amorphous HfO2 with 6.7 OH per 100 Å² of surface, reaction [C6H13S]* + Hf(NMe2)4 → NMe2* + [C6H13S]Hf(NMe2)3 (Hf(NMe2)4 = tetrakis(dimethylamido)hafnium) at a full inhibitor layer of hexanethiol (bound by HexSH + OH* → C6H13S* + H2O; 4.2 per nm²), 1.19 nm² periodic slab model by HSE06-D3(BJ)//r2SCAN+rVV10 (remark: not checked against measurements; one patch of a glass that a learned potential made; the separated products may be too high) => reaction energy from the separated reactants to the separated products 1.92 eV
IGZO (InGaZnO4) (P2/m), Ag-on-Ga substitution, Ga and Zn ordered in rows, charge -1, spin 1/2, about Cs symmetry, nucleus: Ga with 5 O at 1.90 to 1.97 Å, 3.08 Å from the atom with the most spin by r2SCAN on HSE06 geometries (remark: the isotropic part lacks core polarization; in a test radical the isotropic part was over 25% off the all-electron value) => isotropic hyperfine parameter a(⁶⁹Ga) -33.9 MHz, b(⁶⁹Ga) (axial hf term, A∥ = a + 2b) 0.47 MHz